DFT results

| formula | system | method | remark | QCC C_Q for Zn-67 [MHz] |
|---|---|---|---|---|
| amorphous Ga-Zn oxide (Ga:Zn = 1:5) | Zn atom (bonded to 4 O at 1.87 to 2.04 Å), defect-free, quenched sample 5 | HSE06 on r2SCAN geometries | such values missed their lab check; a learned potential made the glass | 27.1 |